{"compound": "amorphous SiO2 with a methylated surface, used as a model of SiOCH, having 2.8 Si-CH3 and 1.4 OH per square nanometer", "system": "reaction [CHO2]* + Ru(tmm)(CO)3 → [CHO2]Ru(tmm)(CO)2* + CO (Ru(tmm)(CO)3 = tricarbonyl(trimethylenemethane)ruthenium) at a full inhibitor layer of HCOOH (bound by HCOOH + OH* → CHO2* + H2O; 1.4 per nm²), less one molecule per cell,, in-plane cell area 1.45 nm², pressure of the gas 10 Pa", "method": "transition-state theory on optB88-vdW//r²SCAN+rVV10", "remark": "not checked against measurements; from a constrained structure, not a true saddle; one patch of a glass that a learned potential made; the slab may have a lower form; with estimated vibrations", "log10[k(250 °C)/s⁻¹] for the adsorbed precursor state reacting": -4.4}